Q: What does r2SCAN+rVV10 give for monoclinic C9H10N2O4S (P2_1)?
A: The electron effective mass along b is 1.2 m0, the me* along a is 4.9 m0 and the electron m* (∥ c) is 26 m0.